Computed values

## clean TiN(100), reaction MoCl5 → MoCl4* + Cl* at a full inhibitor layer of 1,3-diisopropylimidazol-2-ylidene (bound by IiPr → C9H15N2* + ½ H2; 1.7 per nm²), less one molecule per cell,, 1.78 nm² cell
r²SCAN+rVV10 results
remark: its electronic state is in doubt
reacting Mo-Cl distance at the transition state: 3.33 Å
reacting Mo-Ti distance at the transition state: 2.78 Å
reacting Cl-Ti distance at the transition state: 2.78 Å